DFT results

Pu2O(PO4)2 (space group Cmce)
functional: DFT (r2SCAN)
m*_h,b: 11 m_0
hole effective mass along the a axis: 17 m_0

Na2BeH4 (space group Pnma)
functional: DFT (r2SCAN)
m*_h,b: 1.6 m_0
effective hole mass along the crystallographic c axis: 2.3 m_0
hole effective mass along the a axis: 4.6 m_0

SrPbSn2Br8 (space group P2/m)
functional: r2SCAN+rVV10
m*_h,b: 0.71 m_0
m_h* (14° from c): 0.74 m_0
effective mass of holes at 14° to the bc-plane normal: 1.4 m_0

TlLaS2 (space group R-3m)
functional: r2SCAN+rVV10
effective hole mass parallel to the ab plane: 0.60 m_0
effective hole mass along the crystallographic c axis: 0.30 m_0

ottemannite Sn2S3
functional: r2SCAN+rVV10
hole effective mass along the a axis: 0.53 m_0
m*_h,b: 0.97 m_0
effective hole mass along the crystallographic c axis: 2.1 m_0

Cs2OsF6 (space group I4/mmm)
functional: DFT (r2SCAN)
effective hole mass parallel to the ab plane: 31 m_0

EuY3(PO4)4 (space group Cm)
functional: DFT (r2SCAN)
m*_h,b: 23 m_0

HgV2O6 (space group Pbca)
functional: DFT (r2SCAN)
hole effective mass along the a axis: 1.3 m_0
m*_h,b: 1.5 m_0
effective hole mass along the crystallographic c axis: 3.1 m_0

Ca9O2F14 (space group P-3)
functional: DFT (r2SCAN)
effective hole mass parallel to the ab plane: 18 m_0

RbInUCl6 (space group P-31c)
functional: r2SCAN+U
effective hole mass parallel to the ab plane: 3.1 m_0
effective hole mass along the crystallographic c axis: 42 m_0

FePO4 (space group Cmcm)
functional: r2SCAN+U
hole effective mass along the a axis: 1.1 m_0
m*_h,b: 3.1 m_0
effective hole mass along the crystallographic c axis: 4.3 m_0

PtGeSe (space group Pca21)
functional: DFT (r2SCAN)
m*_h,b: 0.25 m_0
hole effective mass along the a axis: 0.32 m_0
effective hole mass along the crystallographic c axis: 0.60 m_0

Na2BePH (space group P21/m)
functional: DFT (r2SCAN)
effective mass of holes at 7° to the bc-plane normal: 0.74 m_0
m*_h,b: 2.0 m_0
m_h* (7° from c): 3.0 m_0

CsInO2 (space group Pna21)
functional: DFT (r2SCAN)
hole effective mass along the a axis: 4.2 m_0
m*_h,b: 8.4 m_0
effective hole mass along the crystallographic c axis: 11 m_0

alpha-TeI
functional: r2SCAN+rVV10
m_h* (7° from c): 0.91 m_0
hole effective mass m_h* at 8° from [010]: 2.1 m_0
effective mass of holes at 3° to the bc-plane normal: 26 m_0

C20H14O10Zn (space group P-1)
functional: r2SCAN+rVV10
hole effective mass at 16° from [10−1]: 4.1 m_0
hole effective mass at 22° from [1−11]: 14 m_0
hole effective mass at 19° from [111]: 25 m_0